According to DFT-HSE06, Nd(S2O7)(HSO4) (P21/c) (remark: 4f levels left out) has a computed electronic band gap of 7.49 eV.
According to DFT-r2SCAN, La2Ni4GaAs3 (P-4m2) has a free-carrier plasma frequency of 3.89 eV, a Fermi-surface rms average of v_F of 4.51 ×10⁵ m/s, a ρ_0λ product of 15.3 ×10⁻¹⁶ Ω m², a lowest Drude plasma frequency of 3.05 eV, a ħω_p (max) of 4.25 eV and a ρλ product along the best axis of 12.7 ×10⁻¹⁶ Ω m².
At the DFT-r2SCAN level, CoNi2 (C2/m) shows a free-carrier plasma frequency of 6.51 eV, a Fermi-surface rms average of v_F of 4.25 ×10⁵ m/s, a ρ_0λ product of 6.89 ×10⁻¹⁶ Ω m², a lowest Drude plasma frequency of 6.02 eV, a ħω_p (max) of 7.32 eV and a ρλ product along the best axis of 4.99 ×10⁻¹⁶ Ω m².
According to DFT-r2SCAN, La2IrZn5 (Cmcm) has a small-sphere absorption in water over the 400–700 nm range of 18 μm²/μm³ and a small-sphere absorption in water over the 700–1350 nm range of 4.0 μm²/μm³.
According to DFT-r2SCAN, TaGeSi (P4/nmm) has a stiffness coefficient c11 of 257 GPa, a stiffness coefficient c12 of 112 GPa, a stiffness coefficient c13 of 113 GPa, a stiffness coefficient c33 of 358 GPa, a stiffness coefficient c44 of 146 GPa and a stiffness coefficient c66 of 162 GPa.
At the DFT-r2SCAN level, Ba2RhAgGa (P4/nmm) shows a small-sphere absorption in water over the 400–700 nm range of 30 μm²/μm³ and a small-sphere absorption in water over the 700–1350 nm range of 9.1 μm²/μm³.
At the r²SCAN+rVV10 level, Ca2Sc2Sb2P (I4/mmm) shows a per-atom electron population of the occupied P(3p) states of 4.2 and a mean energy of the filled phosphorus 3p states measured from the Fermi level of -3.96 eV.
At the r²SCAN shifted to the HSE06 gap level, tetragonal Ru2Si3 shows a computed onset energy in excess of the band gap E_g of 0.74 eV, a direct optical absorption onset E_onset at 10 μm⁻¹ of 1.78 eV, an absorption coefficient at 589 nm from direct transitions of 26 per μm and a limiting efficiency of a 0.5-micrometre-thick solar cell based on the direct absorption spectrum of 15.1 %.